Calculated properties

Ba4As2Te [I-42d] / r²SCAN+rVV10 / density: 5.35 g/cm³ / energy above competing phases: -43 meV/atom / cohesive energy: 4.12 eV/atom
TiRu3O6 [P-1] / r²SCAN+U / density: 6.76 g/cm³ / energy above competing phases: 110 meV/atom / states at Fermi level: 0.37 per eV per atom
IrV2O7 [C2/c] / HSE06+D3 / density: 6.73 g/cm³
Mo2O3 [R-3c] / r²SCAN+U / density: 6.62 g/cm³ / energy above competing phases: -79 meV/atom
BaZn3O4 [P3_121] / r2SCAN / density: 5.94 g/cm³ / energy above competing phases: 36 meV/atom / cohesive energy: 4.14 eV/atom
Li3NbO3 [C2/m] / r2SCAN / density: 4.01 g/cm³ / energy above competing phases: 237 meV/atom / cohesive energy: 4.91 eV/atom
Al4As2Se3 [R-3m] / r²SCAN+rVV10 / density: 4.09 g/cm³ / energy above competing phases: 118 meV/atom / cohesive energy: 3.95 eV/atom
NiCoRuO4 [Imma] / r²SCAN+U / density: 6.19 g/cm³ / energy above competing phases: 7 meV/atom